First-principles data

compound  space group  system  theory  remark  result
MnFe  P4/mmm  [001] axis strained uniaxially by +1.6%  r2SCAN meta-GGA  doubtful  calculated VBM–CBM gap 0.00 eV
NaInF4  R-3m  -  PBE0@PBE  -  calculated VBM–CBM gap 6.85 eV
MnCoAgGe  F-43m  -  PET-OMat-S (machine-learned potential)  -  E_f 0.19 eV atom⁻¹
YPtBi  F-43m  +1% uniaxial strain along [111]  DFT (PBE)  -  energy difference ΔE with respect to the unstrained lattice 0.738 meV atom⁻¹; uniaxial stress (tension positive) 0.997 GPa
Mn2AlP  P2_1  -  PET-OMat-S (machine-learned potential)  without LO-TO splitting  ω_max(Γ) 427 1/cm
MgSnN2  P3m1  -  vdW-DF-C09  -  VRH shear modulus G 51.33 GPa; aggregate Young's modulus Y (VRH) 133.6 GPa; single-crystal elastic constant C11 196.2 GPa; single-crystal elastic constant C12 86.17 GPa; single-crystal elastic constant C13 63.88 GPa; single-crystal elastic constant C33 190.4 GPa
NaLiFe2O4  P2/m  -  MACE-MPA-0 (machine-learned potential)  -  bulk modulus B0 125 GPa
Na2TaNbO6  Pm  -  DFT-LDA  -  electron effective mass m* 0.43 m0